crystal  symmetry  system  functional  work function [eV]
SnMgLa  Pnma, no. 62  (013) facet  r2SCAN  3.26
Pd5GeTe2  I4/mmm, no. 139  (001) facet  r2SCAN  4.62
ReErHoB6  Pbam, no. 55  (041) facet  r²SCAN+rVV10  3.95
InLa2Ge2  P4/mbm, no. 127  (301) facet  r2SCAN  3.32
NiFeSi2  P2_1, no. 4  (100) facet  r2SCAN  4.72
CaCuSb  P63/mmc  (10-12) surface  r2SCAN  3.46
Pd3B  Cmcm, no. 63  (100) facet  r2SCAN  4.88
cesium monoantimonide (CsSb)  Cmcm, no. 63  (010) facet  r²SCAN+rVV10  1.79
Co4GeB  Pnma, no. 62  (100) facet  r2SCAN  4.22
TaCoTe2  Pmna, no. 53  (010) facet  r²SCAN+rVV10  4.38
BaAlC  R-3m  (10-17) surface  r²SCAN+rVV10  2.72
Mo2Nb3Ge3C  P6_3/mcm, no. 193  (0001) facet  r2SCAN  4.20